Simulation summary

cubic Dy2O3, dysprosium-site potassium (KDy), Wyckoff 8a site with 6 O neighbours, mean distance 2.28 Å, under the most favourable growth conditions, Δμ_K = -1.84 eV and Δμ_Dy = -7.83 eV relative to the elemental phases
functional: r2SCAN with HSE06 band edges + a polaron self-interaction correction
remark: the guest's 4f shell is frozen; not checked against measurements
defect formation energy ΔHD,q (q = -1, EF = EV): 4.83 eV

InAl3P4 [No. 215], phosphorus-site silicon (SiP), chemically ordered alloy, growth conditions giving the lowest formation energy, Δμ(Si) = 0 eV, Δμ(P) = -0.76 eV with respect to elemental Si and P
functional: r2SCAN with HSE06 band edges
remark: not converged with the cell's size; the defect may not keep this charge in a larger cell; not checked against measurements
defect formation energy ΔHD,q (q = +2, EF = EV): 2.05 eV

MgZnO2 [No. 26], oxygen-site sulfur (SO), ordered alloy, lattice site 2a, coordination shell Mg ×2, Zn ×2 at avg. 1.98 Å, best-case growth for forming this defect, Δμ(S) = -0.7 eV, Δμ(O) = -2.02 eV w.r.t. the pure elements
functional: r2SCAN with HSE06 band edges
remark: the host itself is unstable; the chemical potentials are unsure; not checked against measurements
defect formation energy ΔHD,q (q = +2, EF = EV): 0.11 eV
defect formation energy ΔHD,q (q = +1, EF = EV): 0.51 eV
defect formation energy ΔHD,q (q = 0, EF = EV): 1.39 eV
formation energy (EF = Eg/2): 1.39 eV

ferroelectric LiNbO3 [No. 161], chlorine in an interstitial position (Cl_i), under the most favourable growth conditions for the dopant, Δμ_Cl = -1.2 eV relative to the elemental phase
functional: r2SCAN with HSE06 band edges
remark: a lower state may be missing; the guest may have taken a host atom's site; an unsure finite-size correction; not checked against measurements
defect formation energy ΔHD,q (q = +5, EF = EV): -4.53 eV